EuZnSbF, film with its surfaces parallel to the (100) planes, about 8 Å thick, with Bi for the outermost Sb
functional: PBEsol
magnetic moment: 1.74 μB per atom

copper(III) fluoride (R-3c, no. 167), substitutional cadmium on the copper site, 1 in 8
functional: r²SCAN
lattice constant a: 4.977 Å
lattice constant c: 13.41 Å
mean distance from the doped site to its 6 nearest neighbours: 2.159 Å
change in volume per atom: 1.746 %